charge-compensated Sm-doped tetragonal HfO$_{2}$ (P42/nmc) with Sm on 6.25% of cation sites and vacancies on 1.56% of O sites (unstressed, disorder represented by a single Hf$_{30}$Sm$_{2}$O$_{63}$ quasirandom cell) was studied in r2SCAN meta-GGA (remark: the same calculation in r2SCAN+rVV10 missed its lab check; the tetragonal cell is distorted, and is tetragonal only on average), where its mean static relative permittivity at constant strain equals 35.4, its smallest principal component of the clamped static dielectric tensor equals 23.9, its intermediate principal static dielectric constant (strain-clamped) equals 37.1 and its largest principal static ε$_{r}$ at constant strain equals 45.2.
the cleavage of the Si–N bond of the silicon nitride cluster model Si(NHSiH$_{3}$)(NH$_{2}$)$_{2}$-NH$_{2}$ by H$_{3}$PO$_{4}$ in aqueous solution (extra explicit waters: 3, etchant: 1 M, mechanism: associative) was studied in ωB97M-V/C-PCM//B3LYP-D4 (remark: this method missed its lab check), where its Gibbs energy change from the isolated reactants to the fourth transition state (silicon–oxygen bond formation) at 25 °C equals -5.4 kJ mol⁻¹, its ΔG$_{IM4}$ relative to the sum of the isolated reactants (adduct, T = 25 °C) equals -91.1 kJ mol⁻¹, its free-energy difference at 25 °C (fifth transition state, with Si–N cleavage, minus separated reactants) equals -56.5 kJ mol⁻¹ and its Gibbs free energy of the product complex relative to the separated reactants at 25 °C equals -107.7 kJ mol⁻¹.
Within HSE06 hybrid DFT, N on Ga's site in wurtzite GaN (P63mc) (in its lowest form at each charge) (remark: a charge isn't stable at this strain; not checked against measurements) is found to have a (+1/0) charge transition level above the VBM at +2% biaxial strain in the (001) plane of 1.771 eV.
the aqueous equilibrium [Sn(H2O)5]²⁺ + C2H4O7P2⁴⁻ ⇌ [Sn(C2H4O7P2)(H2O)2]²⁻ + 3 H2O (ligand, in any protonation state: 1-hydroxyethane-1,1-diphosphonate) was studied in LC-ωPBE-D3(BJ)/SMD//B3LYP-D4 with no outer waters (remark: the same calculation in ωB97M-V/SMD missed its lab check; the method's mean absolute error on like measurements is 8.8 log units), where its decadic logarithm of the complexation constant at 25 °C equals 43.1.
Interstitial O in InGaZnO4 (P2/m) (Ga and Zn ordered in rows, charge -2) was studied in r2SCAN meta-GGA, where its net atomic charge from Bader analysis for one O atom 5.0 Å from the center of the defect equals -1.30 e.
Within r2SCAN+rVV10, free-standing monolayer 1H-MoSe2 with a vacancy of one Mo and all its six Se neighbours (periodically repeated sheet, 74 atoms in the repeat unit) is found to have a vacuum-referenced HOMO energy of -5.34 eV and a vacuum-referenced LUMO energy of -5.01 eV.
Within transition-state theory on rev-vdW-DF2//r2SCAN+rVV10, HfCl4 adsorbed on a full inhibitor layer of ethanol (bound by EtOH + OH* → C2H5O* + H2O; 4.5 per nm²), less one molecule per cell, on hydroxylated monoclinic ZrO2(-111), with 4.5 bridging OH per nm² (1.33 nm² cell, gas at 10 Pa) (remark: not checked against measurements; with estimated vibrations) is found to have a common logarithm of the fraction of sites occupied by the intact molecule at equilibrium at 250 °C, disregarding reactions of 0.0.
Within PBE0-D3(BJ), the gas-phase reaction La(NiPr2)3 → LaH(NiPr2)2 + iPrN=CMe2 (remark: not checked against measurements) is found to have a ΔH$_{rxn}$ at 298 K of 184.5 kJ mol⁻¹ and a reaction entropy change at 298 K, 1 bar of 209 J/(mol K).
Within r2SCAN ΔSCF, an O atom (bonded to 3 Hf at 2.07 to 2.23 Å; 5.0 Å into the amorphous HfO2 from the electrode's outer plane) in a stack of amorphous HfO$_{2}$ sandwiched between W(110) electrodes with 6.2 additional O atoms/nm² (remark: atoms' shifts narrowly missed their lab check; one small model of the interface; the stack has a lower, rebuilt form; the shift's zero is unsure by a few tenths of an eV) is found to have an O 1s core-level shift with respect to the mean binding energy in a-HfO$_{2}$ 3–5.5 Å from the metal of -0.18 eV.
decomposition of surface-bound Ru(cyclo-CH$_{2}$CHCHCHCHCH)(C$_{6}$H$_{6}$) to adsorbed Ru(C$_{6}$H$_{6}$) and adsorbed cyclo-CH$_{2}$CHCHCHCHCH on ruthenium (10$\bar{1}$1) was studied in harmonic transition-state theory on RPBE//rev-vdW-DF2, where its log10 of the rate constant of the forward reaction in s⁻¹ at 200 °C equals 9.4, its log10 of the rate constant of the forward reaction in s⁻¹ at 300 °C equals 10.1, its log10 of the rate constant of the forward reaction in s⁻¹ at 400 °C equals 10.5 and its log10 of the reverse rate constant in s⁻¹ at 300 °C, per site at unit coverages equals 9.2.
The reaction [C5H14NSi]* + HfCp2Cl2 → Cl* + [C5H14NSi]Hf(C5H5)2Cl* (HfCp2Cl2 = dichlorobis(cyclopentadienyl)hafnium) at a full inhibitor layer of (dimethylamino)trimethylsilane (bound by SiMe3(NMe2) → SiC5H14N* + ½ H2; 2.0 per nm²) on bare W(110) (1.48 nm² cell) was studied in rev-vdW-DF2//r2SCAN+rVV10 (remark: not checked against measurements; the top may be a constrained point on the way into the layer), where its apparent barrier (transition state vs. separated reactants) equals 0.85 eV and its activation energy E$_{a}$ referenced to the adsorbed state equals 1.36 eV.
Within HSE06 on r2SCAN geometries, InGaZnO$_{4}$ (space group R3m) doped with 1.4×10²¹ cm⁻³ Ti on 11.1% of the Zn sites (layered Ga/Zn ordering, periodically repeated neutral impurities, r2SCAN lattice of the pure host crystal, spin-orbit coupling not included) (remark: this method missed its lab check) is found to have a calculated dopant-induced band-gap change ΔE$_{g}$ between host-derived band edges of 0.022 eV.
a regular Ga-O bond near the interface of amorphous SiO2 on β-Ga2O3(010) (1.5 Å into the β-Ga2O3 from interface 1, total charge 0, reaction: Ga-O + H2 → Ga-H + H-O) was studied in HISS (remark: one path at one site in one model; not checked against measurements), where its energy of the reaction-path starting point relative to the neutral site and H$_{2}$ at infinite separation equals 0.90 eV, its E$_{TS}$ relative to neutral site + H$_{2}$(g) equals 2.24 eV and its final-state energy relative to the isolated neutral site and gas-phase H$_{2}$ equals 1.57 eV.
aqueous C6H7O7⁻ (singlet, protonated at alcohol O and carboxyl O ×2; ligand, in any protonation state: citrate) was studied in B3LYP-D4/C-PCM with no outer waters, where its O–H distance for the bond involving the most positive hydrogen atom equals 0.977 Å and its ZPVE equals 366.3 kJ mol⁻¹.
Within harmonic transition-state theory on r2SCAN+rVV10//rev-vdW-DF2, *Al(CH$_{3}$CH(CH$_{2}$)CH$_{3}$)3F → *Al(CH$_{3}$CH(CH$_{2}$)CH$_{3}$)2F + *CH$_{3}$CH(CH$_{2}$)CH$_{3}$ on Al$_{3}$Ta(110) (Al-terminated) (remark: the same calculation in rev-vdW-DF2 missed its lab check on barriers; the barrier may be too low, as DFT didn't follow the whole path) is found to have a log10 of the rate constant of the forward reaction in s⁻¹ at 200 °C of 5.6, a log10 of the rate constant of the forward reaction in s⁻¹ at 300 °C of 6.8, a log10 of the rate constant of the forward reaction in s⁻¹ at 400 °C of 7.7 and a log10 of the reverse rate constant in s⁻¹ at 300 °C, per site at unit coverages of 2.8.
Within rev-vdW-DF2, CH$_{3}$N(CH$_{3}$)CHC adsorbed on the Al/Ni-terminated NiAl(110) surface is found to have a Bader charge on the adsorbate (net) of -1.33 e, a ΔΦ (after minus before adsorption) at one adsorbate per 0.94 nm² of -1.06 eV and a maximum harmonic vibrational wavenumber of the adsorbate of 3026 cm^-1.